Computed values

- AuAg4 (I4/m): HSE06 average DOS within approximately ±0.2 eV of the Fermi level 0.213 states/eV per atom
- Ga2AlP2As (P-3m1): HSE03 (remark: without LO-TO splitting) highest-frequency Γ mode without LO–TO splitting 290 cm^-1
- Ca4H6BrCl (C2/m), -0.75% biaxial strain in the (010) plane: r2SCAN lowest Γ-point phonon frequency excluding acoustic modes (imaginary reported as negative) 99.88 cm^-1, mean electronic dielectric constant ε∞ 4.304, static refractive index n(0) averaged over directions 2.075
- PtAg3 (Pm-3m), uniaxial [001] strain of +2%, laterally clamped: WC average DOS within approximately ±0.2 eV of the Fermi level 0.329 states/eV per atom, mean Fermi speed 8.686 10⁵ m/s, total energy per atom referenced to zero strain 3.337 meV/atom, longitudinal stress in uniaxial tension (+) or compression (−) 3.430 GPa
- KNaLi2Be4Sb3P (Cm): PBE0 calculated band gap 1.79 eV
- Cd5S2Se2Te (R3m): TM average DOS within approximately ±0.2 eV of the Fermi level 0.121 states/eV per atom
- HgSbP (Cm), uniaxial [010] strain of -1.6%: HSE12s calculated band gap 0.00 eV
- SrPtGa3 (I4mm): HSE12s calculated band gap 0.00 eV
- Ca2BeN2 (I4/mmm): WC calculated band gap 1.03 eV
- CuAg2SnTe4 (I-42m): HSE06 (remark: doubtful: it includes the strain energy of another functional's geometry) E_form -0.18 eV atom⁻¹
- moissanite-6H (silicon carbide), biaxially strained by +1% in the (11-20) plane: GFN1-xTB (tight binding) total energy per atom referenced to zero strain 3.153 meV/atom, mean in-plane stress σ∥ (positive = tensile) 4.430 GPa
- MgZnS2 (P3m1), uniaxial [1-100] strain of +3%: RS-DDH calculated minimum direct band gap 3.989 eV
- In3AlAs2Sb2 (Pmm2), uniaxial [010] strain of +3%: PET-OMAD-S (machine-learned potential) (remark: without LO-TO splitting) highest-frequency Γ mode without LO–TO splitting 311 cm^-1
- stannite Cu2HgSnSe4, uniaxial [110] strain of +1%: HSE06 calculated band gap 0.29 eV [expt.: unstrained Cu2HgSnSe4 (stannite, I-42m): band gap = 0.17 eV (300 K, direct)]
- NiAs-type AlP (P63/mmc), at 2 GPa: HSE12s cell volume per atom 15.6 Å^3/atom
- SbRh3 (Pm-3m): PET-OMat-S (machine-learned potential) (remark: without LO-TO splitting) highest-frequency Γ mode without LO–TO splitting 216 cm^-1
- Na2Au2SnPbO4 (C2): PBEsol avg. NN distance at the Na site (2 neighbors) 2.407 angstrom
- LiMgPtP (F-43m): HSE06 E_form -0.66 eV atom⁻¹
- L21 TaCo2Ga, -3.6% biaxial (001) strain at constant perpendicular cell length: r2SCAN lowest Γ-point phonon frequency excluding acoustic modes (imaginary reported as negative) 202.3 cm^-1
- Be4SeS3 (Amm2): B1WC calculated band gap 3.87 eV
- TaNb5S6 (P-31m), +3% biaxial (0001) strain at constant perpendicular cell length: MACE-MPA-0 (machine-learned potential) (remark: without LO-TO splitting) highest-frequency Γ mode without LO–TO splitting 330 cm^-1
- Fr2AgBiBr2Cl4 (I4/mmm): r2SCAN crystal density 5.250 g cm⁻³, avg. NN distance rNN 2.963 angstrom, lattice parameter a 7.719 angstrom, c-axis lattice parameter 11.30 angstrom, avg. distance from Cl to its 2 NNs 2.729 angstrom, avg. distance from Br to its 2 NNs 2.825 angstrom
- BeMg2Zn2Te5 (R3m), -1.2% uniaxial strain along [1-100]: HSE06 calculated minimum direct band gap 2.626 eV
- Zn2GeTe4 (I-4): vdW-DF3-opt2 cell volume per atom 29.7 Å^3/atom